According to LDA, carbon ditelluride (CTe$_{2}$) (P4$_{2}$/mnm) has a directionally averaged hole effective mass (harmonic mean) of 0.405 m0.

At the GFN1-xTB (tight binding) level, B$_{5}$N$_{4}$As (Imm2) shows a theoretical energy band gap of 2.16 eV.

According to r2SCAN, PtNi$_{2}$Ga (I-4m2) (at 2.5 gigapascals) has a lattice parameter along the a axis of 3.741 angstrom, a c of 7.050 angstrom, a D$_{calc}$ of 12.86 g/cm^3, an average nearest-neighbour interatomic distance of 2.570 angstrom, a shortest Ga–X distance (X in the first shell) of 2.570 angstrom and a maximum distance from Ga to its first-shell neighbors of 2.646 angstrom.

According to LDA, Fe$_{5}$Al$_{3}$ (Im-3m) (+2% biaxial strain parallel to (001), zero out-of-plane strain) has a total magnetic moment per atom of 0.54 Bohr magnetons per atom.